Task: estimate the r²SCAN-L result for orthorhombic Pt3SiGe (Cmcm) (remark: doubtful: it includes the strain energy of another functional's geometry).
Answer: energy relative to the composition-weighted average of Pt3Ge2 and Pt3Si2 in their Cmcm forms -16.50 meV/atom